DFT results

formula	symmetry	system	method	remark	result
tetragonal Ba3TiS5	I4/mcm, No. 140	electron carriers	HSE06 with spin–orbit coupling	-	highest power factor over relaxation time (300 K) 9.5 ×10¹⁰ W/(m K² s); highest power factor over relaxation time (600 K) 17 ×10¹⁰ W/(m K² s); highest power factor over relaxation time (900 K) 19 ×10¹⁰ W/(m K² s)
CdC2O4	P21/c	-	DFT (r2SCAN)	without LO-TO splitting	top optical phonon 1627 cm⁻¹
hexagonal GaAlTe2	P-6m2, No. 187	-	r2SCAN+rVV10 and r2SCAN	-	electron Frohlich coupling 0.284; electron polaron binding 8.4 meV; electron polaron mass 0.42 m_e; hole Frohlich coupling 0.311; hole polaron binding 9.2 meV; hole polaron mass 0.34 m_e
BaAgScSe3	Cmcm	-	r2SCAN+rVV10	without LO-TO splitting	top optical phonon 227 cm⁻¹
delafossite copper indium oxide	R-3m, No. 166	-	DFT (r2SCAN)	-	Frohlich coupling (hole) 2.4; Frohlich coupling (electron) 0.83
cubic AgSc5Te8	F-43m, No. 216	for T = 300 K	r2SCAN+rVV10	-	lattice thermal conductivity 1.9 W/(m K); isotopically pure lattice thermal conductivity 2.0 W/(m K); lattice thermal conductivity in 100 nm grains 1.2 W/(m K); lattice thermal diffusivity 1.5 mm²/s; isochoric heat capacity 1.27 MJ/(m³ K); heat capacity weighted anharmonic linewidth percent of frequency 2.1
monoclinic NaBC6H3F5	P21, No. 4	electron carriers	r2SCAN with spin–orbit coupling	-	highest power factor over relaxation time (300 K) 3.4 ×10¹⁰ W/(m K² s); highest power factor over relaxation time (600 K) 8.0 ×10¹⁰ W/(m K² s); highest power factor over relaxation time (900 K) 12 ×10¹⁰ W/(m K² s)
rhombohedral MgNiTi2O6	R3, No. 146	for T = 300 K	r2SCAN+U	-	lattice thermal conductivity 11 W/(m K); isotopically pure lattice thermal conductivity 11 W/(m K); lattice thermal conductivity in 100 nm grains 6.3 W/(m K); lattice thermal diffusivity 3.6 mm²/s; isochoric heat capacity 3.01 MJ/(m³ K); heat capacity weighted anharmonic linewidth percent of frequency 1.9
orthorhombic Rb2Be2Si2O7	Pnn2, No. 34	-	DFT (r2SCAN)	signs depend on the cell's orientation	Pockels coefficient (r13) 0.94 pm/V; Pockels coefficient (r33) -0.43 pm/V; Pockels coefficient (r51) 0.42 pm/V; Pockels coefficient (r23) -0.27 pm/V; Pockels coefficient (r42) -0.23 pm/V
rhombohedral Ag6ZnF8	R-3, No. 148	-	hybrid DFT (HSE06)	-	electronic permittivity 3.24; refractive index 1.80; birefringence 0.048; reflectance below the gap 0.081; electronic polarisability 20.9 Å³ per formula unit
thortveitite-type indium disilicate	-	electron carriers	r2SCAN with spin–orbit coupling	-	Seebeck coefficient at 600 K (doping 1e+18 per cm³) -460 μV/K; Seebeck coefficient at 600 K (doping 1e+19 per cm³) -266 μV/K; Seebeck coefficient at 600 K (doping 1e+20 per cm³) -102 μV/K
orthorhombic MoCoB	Pnma, No. 62	-	DFT (r2SCAN)	-	highest phonon energy 78 meV